Simulation summary

An O atom (neighbours Ga at 1.89 Å (which has 4 O), Zn at 1.98 Å (4 O), Zn at 2.15 Å (5 O); H at 2.23 Å; 2.23 Å from the defect) with the most spin in its sphere at interstitial H (charge 0; as H on metal; nearest metals Zn at 1.7 Å, Ga at 2.2 Å, Zn at 2.8 Å, Ga at 2.8 Å and Ga at 3.0 Å) in glassy InGaZnO4 was studied in LAK on r2SCAN geometries (remark: a learned potential made the glass; this form is never the stable one in HSE06), where its isotropic ¹⁷O hyperfine coupling equals -62.0 MHz, its principal ¹⁷O hyperfine value (smallest in size) equals -19.0 MHz, its principal ¹⁷O hyperfine value (middle in size) equals -19.0 MHz and its principal ¹⁷O hyperfine value (largest in size) equals -149 MHz.
gaseous IrCp(CNMe) (name: (cyclopentadienyl)(methyl isocyanide)iridium) was studied in ωB97M-V//ωB97X-D3(BJ) (remark: a ground state's spin is unsure), where its Ir 5d share of the orbital emptied by vertical ionization equals 34 %, its C 2p share of the orbital emptied by vertical ionization equals 32 %, its Ir 6s share of the orbital emptied by vertical ionization equals 25 %, its share of the orbital emptied by vertical ionization that lies outside the free atoms' occupied shells equals 5 % and its root-mean-square radius of the orbital emptied by vertical ionization equals 1.9 Å.
Within transition-state theory on ωB97M-V//PBE0-D3(BJ), the gas-phase reaction Pt(MeCp)HMe2 → Pt(MeCp)Me + CH4 (remark: not checked against measurements; the saddle lies below the separated products; a ground state's spin is unsure) is found to have a log10 of the high-pressure rate constant in s⁻¹ (200 °C) of 5.7, a log10 of the high-pressure rate constant in s⁻¹ (300 °C) of 7.0 and a log10 of the high-pressure rate constant in s⁻¹ (400 °C) of 8.0.
Within r²SCAN, Nb on C's site in 3C-SiC in F-43m (charge +3, Nb relaxed off the site, like an interstitial beside a vacancy) is found to have a distance from Nb to C (the 3 nearest C among the neighbors of Nb and of its starting site) of 2.13 Å, a stretching force constant between Nb and C (the 3 nearest C among the neighbors of Nb and of its starting site) of 10.8 eV/Å², a distance from Nb to Si (the 3 nearest Si among the neighbors of Nb and of its starting site) of 2.34 Å, a stretching force constant between Nb and Si (the 3 nearest Si among the neighbors of Nb and of its starting site) of 17.2 eV/Å², a distance from Nb to Si (the 4th nearest Si among the neighbors of Nb and of its starting site) of 3.13 Å and a stretching force constant between Nb and Si (the 4th nearest Si among the neighbors of Nb and of its starting site) of -0.3 eV/Å².
CH3NCH(ads) → CH2NCH(ads) + H(ads) on HfN(100) with mixed Hf/N termination was studied in harmonic transition-state theory on optB88-vdW//rev-vdW-DF2 (remark: the same calculation in rev-vdW-DF2 missed its lab check on barriers; the program warned about an electronic state), where its log10 of the forward rate constant in s⁻¹ (200 °C) equals 1.9, its log10 of the forward rate constant in s⁻¹ (300 °C) equals 3.7, its log10 of the forward rate constant in s⁻¹ (400 °C) equals 5.1 and its log10 of the backward rate constant in s⁻¹ (300 °C, per site at unit coverages) equals 6.5.
a regular O atom near the interface of amorphous HfO2 on amorphous In3GaZn2O8 (5.5 Å into the amorphous HfO2 from interface 1, total charge +1, reaction: O-H → H on another O, sought towards the channel's middle) was studied in HISS (remark: one path at one site in one model; the products have a lower arrangement; not checked against measurements), where its reverse barrier equals 0.24 eV and its reaction energy (final less initial state) equals 0.14 eV.
gaseous SiCl2(NH2) (name: amidodichlorosilicon) was studied in binary-encounter-Bethe (BEB) theory on Hartree-Fock orbitals with an ωB97M-V threshold (remark: not checked against measurements), where its total electron-impact ionization cross section at 70 eV equals 11.5 Å², its total electron-impact ionization cross section at 100 eV equals 11.0 Å², its total electron-impact ionization cross section at 200 eV equals 8.55 Å², its total electron-impact ionization cross section at 500 eV equals 4.92 Å² and its total electron-impact ionization cross section at 1000 eV equals 2.95 Å².
the Si adatom on Si/Zr-terminated CrB-type ZrSi(111) (ideal cut, lowest-energy termination) was studied in RPBE + transition-state theory with r2SCAN vibrations (remark: the same calculation in r2SCAN missed its lab check on pure metals' adatoms; the path runs obliquely to this direction), where its log10 of the defect's own diffusion coefficient in cm²/s at 300 °C (across [1-10]) equals -8.6, its log10 of the surface mass-transport diffusivity δD in cm³/s at 100 °C (across [1-10], stoichiometric crystal) equals -25.0, its log10 of the surface mass-transport diffusivity δD in cm³/s at 300 °C (across [1-10], stoichiometric crystal) equals -19.6 and its log10 of the surface mass-transport diffusivity δD in cm³/s at 400 °C (across [1-10], stoichiometric crystal) equals -18.1.
Within harmonic transition-state theory on r2SCAN+rVV10//rev-vdW-DF2, the reaction Ti(N(CH3)2)2(C2H5)Cl* + H* → Ti(N(CH3)2)2Cl* + C2H6* on Al-terminated Al3Ti(110) (remark: the same calculation in rev-vdW-DF2 missed its lab check on barriers) is found to have a log10 of the forward rate constant in s⁻¹ (200 °C, per site at unit coverages) of 7.0, a log10 of the forward rate constant in s⁻¹ (300 °C, per site at unit coverages) of 8.2, a log10 of the forward rate constant in s⁻¹ (400 °C, per site at unit coverages) of 9.0 and a log10 of the backward rate constant in s⁻¹ (300 °C, per site at unit coverages) of -1.2.
initially bare a-HfO2 after replacement of 7.5 O/nm² with F (2 F per O replaced) (1.20 nm² cell) was studied in HSE06//r2SCAN+rVV10 (remark: a rebuilt layer, which a real surface needn't reach; one patch of a glass that a learned potential made; the slab may be too thin), where its highest occupied level of the slab's upper half (relative to vacuum) equals -9.70 eV and its lowest unoccupied level of the slab's upper half (relative to vacuum) equals -3.95 eV.
Ru_Ni in δ-Ni2Si(100) (Ni-terminated, 3.8 Å below the surface) (axes b < a < c) was studied in rev-vdW-DF2 (remark: this method missed its lab check on pure metals; the clean slab may be magnetic), where its substitution energy (Ru taken from solid Ru, Ni returned to ferromagnetic solid Ni) equals 0.47 eV.
The band of the rock of CH3 bonded to C (mixed with the C-C stretch of CH3 bonded to C; rock of CH3 bonded to N; the 4th highest in wavenumber of 4 such; 2 modes per cell) at the reacting site after the step Si-H* + Hf(NEtMe)4 → Si-Hf(NEtMe)3* + HNEtMe on Si(100)-(2×1), with one H on each dimer atom (1.2 nm² cell) was studied in rev-vdW-DF2 (remark: the product may have lower forms), where its harmonic wavenumber (intensity-weighted mean) equals 876 cm-1.
A Ga atom (neighbours O at 1.85, 1.87 and 1.89 Å; nearest metal Zn at 2.89 Å; 1.78 Å from the defect) with the most spin in its sphere at an O vacancy holding one H (charge 0; as H on metal; the missing O was bonded to 3 In and 1 Ga; nearest metals Zn at 1.7 Å, Ga at 1.8 Å, In at 2.5 Å, Zn at 2.9 Å and Zn at 3.5 Å) in amorphous phase of In-Ga-Zn-O with 3:1:2 cation stoichiometry was studied in HSE06 on r2SCAN geometries (remark: a learned potential made the glass; this form is never the stable one in HSE06), where its net s spin on the atom (in its PAW sphere) equals 0.085 electrons, its net p spin on the atom (in its PAW sphere) equals 0.097 electrons and its net d spin on the atom (in its PAW sphere) equals 0.013 electrons.
Within r2SCAN on HSE06 geometries, Mg on Si's site next to a vacancy of O in α-quartz SiO2 in P3221 (charge -1, spin 1/2, about C1 symmetry, nucleus: O with 2 Si at 1.62 Å, 1.62 Å from the atom with the most spin) is found to have a quadrupole coupling eQVzz/h of ¹⁷O of -5.39 MHz and a net spin on the atom (in its Voronoi cell) of 0.049 electrons.
The (11-21) surface plane of Ni2Al3 in P-3m1 (outer planes as cut: Al/Ni/Al/Ni at depths of 0.0/0.4/0.7/0.9 Å, axes: 4.0 × 4.0 × 4.9 Å) was studied in rev-vdW-DF2 (remark: not checked against measurements), where its surface energy equals 2.17 J/m2.
C_P at the ISF on the (111) plane in gallium monophosphide in F-43m (charge -1, relative to its site in the bulk on the polar fault's lower-energy side) was studied in r2SCAN (VASP) (remark: not checked against measurements; uncertain by about 0.005 eV from the potential step across the fault), where its site energy (0.4 Å from the fault's middle towards the anion face, in hexagonal stacking) equals 0.055 eV, its site energy (2.8 Å from the fault's middle towards the cation face, in hexagonal stacking) equals 0.040 eV, its site energy (3.6 Å from the fault's middle towards the anion face, in cubic stacking) equals 0.018 eV, its site energy (5.9 Å from the fault's middle towards the cation face, in cubic stacking) equals 0.003 eV and its site energy (9.9 Å from the fault's middle towards the anion face, in cubic stacking) equals 0.003 eV.